Task: estimate the transition-state theory on optB88-vdW//r²SCAN+rVV10 result for the reaction [C8H18O3P]* + Mo(CO)6 → [C8H18O3P]Mo(CO)5* + CO at a full inhibitor layer of octylphosphonic acid (bound by OctPO3H2 + OH* → PC8H18O3* + H2O; 4.1 per nm²), less one molecule per cell, on amorphous SiO2 surface bearing 4.1 OH groups per nm² (1.45 nm² surface unit cell, gas-phase pressure of 10 Pa) (remark: not checked against measurements; an unconfirmed saddle; one patch of a glass that a learned potential made; the reference layer relaxed to a lower form; the separated products may be too high; the slab has a lower form; with estimated vibrations).
Answer: log10 of the net rate per site in s⁻¹, ignoring competing reactions (150 °C) -16.8, log10 of the net rate per site in s⁻¹, ignoring competing reactions (250 °C) -13.7 and log10 of the net rate per site in s⁻¹, ignoring competing reactions (350 °C) -11.5

Task: estimate the transition-state theory on ωB97M-V//r²SCAN+rVV10 result for the reaction HfCl4 → HfCl3* + Cl* at a full inhibitor layer of methanethiol (bound by MeSH + OH* → CH3S* + H2O; 3.3 per nm²) on amorphous HfO2 surface bearing 6.7 OH groups per nm² (1.19 nm² surface unit cell, gas-phase pressure of 10 Pa) (remark: not checked against measurements; from a constrained structure, not a true saddle; one patch of a glass that a learned potential made; the constraint may raise the top; the product can fall back, so it assumes a further step that takes 1 s; with estimated vibrations).
Answer: log10 of the net rate per site in s⁻¹, ignoring competing reactions (150 °C) -0.9, log10 of the net rate per site in s⁻¹, ignoring competing reactions (250 °C) -0.6 and log10 of the net rate per site in s⁻¹, ignoring competing reactions (350 °C) -0.7

Task: estimate the transition-state theory on r²SCAN+rVV10 result for RuO4 adsorbed on a full inhibitor layer of octylphosphonic acid (bound by OctPO3H2 → PC8H18O3* + ½ H2; 5.4 per nm²), less one molecule per cell, on clean (111) surface of copper (simulation cell cross-section 1.48 nm²) (remark: not checked against measurements; it binds more strongly between the inhibitors; the reference layer relaxed to a lower form; with estimated vibrations).
Answer: Arrhenius activation energy of molecular desorption (250 °C) 0.50 eV, log10 of the prefactor of molecular desorption in s⁻¹ (250 °C) 15.4, log10 of the rate constant of molecular desorption in s⁻¹ (150 °C) 9.4, log10 of the rate constant of molecular desorption in s⁻¹ (250 °C) 10.6 and log10 of the rate constant of molecular desorption in s⁻¹ (350 °C) 11.3

Task: estimate the rev-vdW-DF2//r²SCAN+rVV10 result for the reaction [C4H9S]* + MoCl5 → Cl* + [C4H9S]MoCl4 at a full inhibitor layer of butanethiol (bound by BuSH → C4H9S* + ½ H2; 6.1 per nm²), less one molecule per cell, on clean (110) surface of tungsten (simulation cell cross-section 1.48 nm²) (remark: not checked against measurements; the reference layer relaxed to a lower form).
Answer: reaction energy (from the separated reactants to the separated products) 0.04 eV

Q: What does r²SCAN+rVV10 give for the reaction [C6H6N]* + RuCpEt(CO)2 → Et* + [C6H6N]Ru(C5H5)(CO)2 (RuCpEt(CO)2 = dicarbonyl(cyclopentadienyl)(ethyl)ruthenium) at a full inhibitor layer of aniline (bound by aniline → C6H6N* + ½ H2; 4.5 per nm²) on clean TiN (100) facet (simulation cell cross-section 1.78 nm²) (remark: not checked against measurements; from a constrained structure, not a true saddle)?
A: The transition-state energy (relative to the separated reactants) is 5.68 eV and the activation barrier (from the adsorbed state) is 6.18 eV.

Task: estimate the rev-vdW-DF2//r²SCAN+rVV10 result for MoF6 adsorbed on a full inhibitor layer of butanethiol (bound by BuSH → C4H9S* + ½ H2; 5.9 per nm²) on clean (110) surface of molybdenum (simulation cell cross-section 1.54 nm²) (remark: not checked against measurements; the adsorbed precursor is ionized, so this holds only at about one per cell).
Answer: molecular adsorption energy (negative if bound) -1.27 eV

Task: estimate the transition-state theory on rev-vdW-DF2//r²SCAN+rVV10 result for the reaction CoCp2 → C10H9Co* + H* (by C-H scission; CoCp2 = bis(cyclopentadienyl)cobalt) at a full inhibitor layer of butanethiol (bound by BuSH → C4H9S* + ½ H2; 5.7 per nm²), less one molecule per cell, on bare Ru(0001) (1.57 nm² cell, gas at 10 Pa) (remark: not checked against measurements; the inhibitors move aside, over an unknown barrier; with estimated vibrations).
Answer: Arrhenius activation energy of the reaction from the adsorbed state (250 °C) 0.84 eV, log10 of the rate constant of the reaction from the adsorbed state in s⁻¹ (250 °C) 3.6, log10 of the reverse rate constant in s⁻¹ (250 °C) 6.3 and log10 of the reaction probability per collision (250 °C) -9.5

Q: What does optB88-vdW//r²SCAN+rVV10 give for the reaction Mo(PhEt)(PhEt·H)* + H2 → MoH(PhEt)* + PhEt·H2 on amorphous Ta2O5 with 4.7 OH per nm² after the reaction O-H* + Mo(PhEt)2 → O-Mo(PhEt)(PhEt·H)* (simulation cell cross-section 1.27 nm²) (remark: not checked against measurements; a lower path may exist; a structure isn't fully relaxed; one patch of a glass that a learned potential made; the precursor's own reaction is doubtful; the reference surface isn't in its lowest form; the saddle may be that of another motion; the slab has a lower form; the surface rearranged as it relaxed)?
A: The transition-state energy (relative to the separated reactants) is 0.76 eV.